Simulation summary

Calculations on MoCl5 adsorbed on a full inhibitor layer of pyridine (bound by pyridine → pyridine*; 2.5 per nm²) on bare Ru(0001) surface (1.57 nm² supercell, gas pressure 10 Pa) with transition-state theory on optB88-vdW//r²SCAN+rVV10 (remark: not checked against measurements; with estimated vibrations) yield a log10 of the equilibrium fractional coverage by the intact molecule, ignoring reactions (400 °C) of -2.8.

Calculations on ethanethiol adsorbed on amorphous Si3N4 with 4.3 NH2 and 4.3 NH per nm² (1.16 nm² cell, gas at 10 Pa) with transition-state theory on rev-vdW-DF2//r²SCAN+rVV10 (remark: not checked against measurements; one patch of a glass that a learned potential made; the slab has a lower form) yield a log10 of the equilibrium fractional coverage by the intact molecule, ignoring reactions (250 °C) of -7.0.

Calculations on Mo(C6H6)2 adsorbed on a full inhibitor layer of bis(dimethylamino)dimethylsilane (bound by SiMe2(NMe2)2 + H* → SiC4H12N* + C2H7N; 1.8 per nm²) on amorphous Al2O3 with 7.2 OH/nm² (1.11 nm² supercell, gas pressure 10 Pa) with transition-state theory on optB88-vdW//r²SCAN+rVV10 (remark: not checked against measurements; a structure isn't fully relaxed; one patch of a glass that a learned potential made; the slab has a lower form; with estimated vibrations) yield a log10 of the equilibrium fractional coverage by the intact molecule, ignoring reactions (250 °C) of -5.6.

With transition-state theory on r²SCAN+rVV10, we obtain for RuO4 adsorbed on amorphous SiO2 with 4.1 OH per nm² (1.45 nm² cell, gas at 10 Pa) (remark: not checked against measurements; one patch of a glass that a learned potential made; the slab has a lower form) a log10 of the equilibrium fractional coverage by the intact molecule, ignoring reactions (250 °C) of -5.9.

Calculations on bis(ethylbenzene)molybdenum adsorbed on a full inhibitor layer of trimethoxy(propyl)silane (bound by Si(nPr)(OMe)3 → SiC5H13O2* + CH2O* + ½ H2; 2.0 per nm²) on bare W(110) surface (1.48 nm² supercell, gas pressure 10 Pa) with transition-state theory on rev-vdW-DF2//r²SCAN+rVV10 (remark: not checked against measurements; the reference layer relaxed to a lower form; with estimated vibrations) yield a log10 of the equilibrium fractional coverage by the intact molecule, ignoring reactions (250 °C) of -8.0.

With transition-state theory on optB88-vdW//r²SCAN+rVV10, we obtain for MoCl5 adsorbed on a full inhibitor layer of ethanol (bound by EtOH + OH* → C2H5O* + H2O; 5.9 per nm²), less one molecule per cell, on amorphous HfO2 with 6.7 OH/nm² (1.19 nm² supercell, gas pressure 10 Pa) (remark: not checked against measurements; its electronic state is in doubt; one patch of a glass that a learned potential made; the adsorbed precursor has a lower state, perhaps behind a barrier; with estimated vibrations) a log10 of the equilibrium fractional coverage by the intact molecule, ignoring reactions (400 °C) of -6.7.

Calculations on tetrakis(dimethylamido)zirconium adsorbed on a full inhibitor layer of acetylacetone (enol) (bound by Hacac → C5H7O2* + ½ H2; 3.4 per nm²) on TiN(100) (clean surface) (1.78 nm² supercell, gas pressure 10 Pa) with transition-state theory on r²SCAN+rVV10 (remark: not checked against measurements; its electronic state is in doubt; with estimated vibrations) yield a log10 of the equilibrium fractional coverage by the intact molecule, ignoring reactions (250 °C) of -9.1.

Calculations on MoO2Br2 adsorbed on a full inhibitor layer of (dimethylamino)trimethylsilane (bound by SiMe3(NMe2) → SiC5H14N* + ½ H2; 2.0 per nm²), less one molecule per cell, on bare Mo(110) surface (1.54 nm² supercell, gas pressure 10 Pa) with transition-state theory on optB88-vdW//r²SCAN+rVV10 (remark: not checked against measurements; with estimated vibrations) yield a log10 of the equilibrium fractional coverage by the intact molecule, ignoring reactions (400 °C) of 0.0.